Calculated properties

The (Sc(Hf)–W(Hf)) defect complex in HfZrO4 (Pc, no. 7) (polar orthorhombic phase, Hf and Zr in alternate (001) planes, charge 0, spin 1/2, about C1 symmetry, nucleus: Sc with 7 O at 2.06 to 2.49 Å, part of the defect, 3.57 Å from the atom with the most spin) was studied in DD-PBE0 on HSE06 geometries (remark: transition-metal guests' couplings missed their lab check), where its ⁴⁵Sc isotropic hfc constant equals -0.39 MHz and its axial anisotropic part b of the scandium-45 hyperfine tensor (A∥ = a + 2b) equals 0.37 MHz.
The (N(O)–Sc(Hf)) defect complex in ferroelectric orthorhombic HfO2 (charge +1, spin 1/2, on the O site with 3 Hf at a mean 2.10 Å, about C1 symmetry, nucleus: Sc with 6 O at 1.99 to 2.27 Å and 1 N at 2.08 Å, part of the defect, 2.08 Å from the atom with the most spin) was studied in HSE06 (remark: transition-metal guests' couplings missed their lab check; the electron may be partly the host's own), where its ⁴⁵Sc isotropic hfc constant equals -8.28 MHz and its axial anisotropic part b of the scandium-45 hyperfine tensor (A∥ = a + 2b) equals 3.38 MHz.